DFT results

PBE predicts that a slab cut parallel to the (100) plane of Fe₃C (triiron carbide) (about 8 Å thick, with Co for the outermost Fe) has a magnetic moment of 1.40 μ_B/atom.